Calculated properties

Cl monomer on bare ZrN(100) by transition-state theory on RPBE with r²SCAN+rVV10's prefactor (remark: the same calculation in r2SCAN+rVV10 missed its lab check on barriers; the program warned about an electronic state) => adatom hop rate per path along the easy diffusion direction at 25 °C 5.8e+07 s⁻¹, adatom hop rate per path along the easy diffusion direction at 100 °C 4.4e+08 s⁻¹, adatom hop rate per path along the easy diffusion direction at 250 °C 4.5e+09 s⁻¹, adatom hop rate per path along the easy diffusion direction at 400 °C 1.6e+10 s⁻¹
a single Ta adatom on bare MgO(100) by transition-state theory on HSE06//r²SCAN+rVV10 with r²SCAN+rVV10's prefactor (remark: the same calculation in r2SCAN+rVV10 missed its lab check on barriers; functionals disagree on its spin) => adatom hop rate per path along the easy diffusion direction at 25 °C 5.7 s⁻¹, adatom hop rate per path along the easy diffusion direction at 100 °C 1100 s⁻¹, adatom hop rate per path along the easy diffusion direction at 250 °C 430000 s⁻¹, adatom hop rate per path along the easy diffusion direction at 400 °C 1.2e+07 s⁻¹
hafnium adatom on silver (100) by transition-state theory on PBEsol with r²SCAN+rVV10's prefactor (remark: the same calculation in r2SCAN+rVV10 missed its lab check on barriers) => adatom hop rate per path along the easy diffusion direction at 25 °C 0.16 s⁻¹, adatom hop rate per path along the easy diffusion direction at 100 °C 69 s⁻¹, adatom hop rate per path along the easy diffusion direction at 250 °C 69000 s⁻¹, adatom hop rate per path along the easy diffusion direction at 400 °C 3.2e+06 s⁻¹
a single Co adatom on one layer of pseudomorphic Cu on Rh(111) by transition-state theory on RPBE with PBEsol's prefactor (remark: not checked against measurements; the added element's arrangement is assumed; only a scale, as the barrier is under 3 kT) => adatom hop rate per path along the easy diffusion direction at 25 °C 1.9e+11 s⁻¹, adatom hop rate per path along the easy diffusion direction at 100 °C 3.2e+11 s⁻¹, adatom hop rate per path along the easy diffusion direction at 250 °C 6e+11 s⁻¹, adatom hop rate per path along the easy diffusion direction at 400 °C 8.5e+11 s⁻¹
iron adatom on niobium (110) by transition-state theory on PBEsol with r²SCAN+rVV10's prefactor (remark: the same calculation in r2SCAN+rVV10 missed its lab check on barriers; functionals disagree on its spin) => adatom hop rate per path along the easy diffusion direction at 25 °C 690000 s⁻¹, adatom hop rate per path along the easy diffusion direction at 100 °C 1.3e+07 s⁻¹, adatom hop rate per path along the easy diffusion direction at 250 °C 3.9e+08 s⁻¹, adatom hop rate per path along the easy diffusion direction at 400 °C 2.6e+09 s⁻¹
cobalt adatom on magnesium (0001) by transition-state theory on PBEsol with r²SCAN+rVV10's prefactor (remark: the same calculation in r2SCAN+rVV10 missed its lab check on barriers; only a scale, as the barrier is under 3 kT) => adatom hop rate per path along the easy diffusion direction at 25 °C 9.8e+11 s⁻¹, adatom hop rate per path along the easy diffusion direction at 100 °C 1.2e+12 s⁻¹, adatom hop rate per path along the easy diffusion direction at 250 °C 1.4e+12 s⁻¹, adatom hop rate per path along the easy diffusion direction at 400 °C 1.6e+12 s⁻¹
tin adatom on zinc (0001) by transition-state theory on PBEsol with r²SCAN+rVV10's prefactor (remark: the same calculation in r2SCAN+rVV10 missed its lab check on barriers; only a scale, as the barrier is under 3 kT) => adatom hop rate per path along the easy diffusion direction at 25 °C 1.4e+11 s⁻¹, adatom hop rate per path along the easy diffusion direction at 100 °C 2.3e+11 s⁻¹, adatom hop rate per path along the easy diffusion direction at 250 °C 4.2e+11 s⁻¹, adatom hop rate per path along the easy diffusion direction at 400 °C 5.8e+11 s⁻¹
a single Mn adatom on Al(110) by transition-state theory on r²SCAN+rVV10 (remark: this method missed its lab check on barriers; the adatom is metastable, as it's lower once it enters or rearranges the surface) => adatom hop rate per path along the easy diffusion direction at 25 °C 1500 s⁻¹, adatom hop rate per path along the easy diffusion direction at 100 °C 120000 s⁻¹, adatom hop rate per path along the easy diffusion direction at 250 °C 1.7e+07 s⁻¹, adatom hop rate per path along the easy diffusion direction at 400 °C 2.7e+08 s⁻¹
single Nb adatom on θ-TaN(0001) where NH fills every position of the next N by transition-state theory on rev-vdW-DF2 (remark: the same calculation in r2SCAN+rVV10 missed its lab check on barriers; the adatom is metastable, as it's lower once it enters or rearranges the surface; it has partly or wholly broken a bond of the surface; an idealized termination; the prefactor is assumed, and may be tenfold off) => adatom hop rate per path along the easy diffusion direction at 25 °C 4.4e-21 s⁻¹, adatom hop rate per path along the easy diffusion direction at 100 °C 2.5e-14 s⁻¹, adatom hop rate per path along the easy diffusion direction at 250 °C 1.4e-06 s⁻¹, adatom hop rate per path along the easy diffusion direction at 400 °C 0.029 s⁻¹
isolated W adatom on Ta(110) whose top layer contains Ag at a fraction of 1/4 by transition-state theory on PBEsol with r²SCAN+rVV10's prefactor (remark: not checked against measurements; the added element's arrangement is assumed) => adatom hop rate per path along the easy diffusion direction at 25 °C 1.6e-10 s⁻¹, adatom hop rate per path along the easy diffusion direction at 100 °C 4.9e-06 s⁻¹, adatom hop rate per path along the easy diffusion direction at 250 °C 0.62 s⁻¹, adatom hop rate per path along the easy diffusion direction at 400 °C 420 s⁻¹
F monomer on bare InP(110) by transition-state theory on PBEsol with r²SCAN+rVV10's prefactor (remark: the same calculation in r2SCAN+rVV10 missed its lab check on barriers; the prefactor is assumed, and may be tenfold off) => adatom hop rate per path along the easy diffusion direction at 25 °C 2.6e+08 s⁻¹, adatom hop rate per path along the easy diffusion direction at 100 °C 1.7e+09 s⁻¹, adatom hop rate per path along the easy diffusion direction at 250 °C 1.5e+10 s⁻¹, adatom hop rate per path along the easy diffusion direction at 400 °C 4.9e+10 s⁻¹
a single Cu adatom on two layers of pseudomorphic Ru on Pt(111) by transition-state theory on PBEsol with r²SCAN+rVV10's prefactor (remark: not checked against measurements; the added element's arrangement is assumed) => adatom hop rate per path along the easy diffusion direction at 25 °C 1.1e+10 s⁻¹, adatom hop rate per path along the easy diffusion direction at 100 °C 3.3e+10 s⁻¹, adatom hop rate per path along the easy diffusion direction at 250 °C 1.1e+11 s⁻¹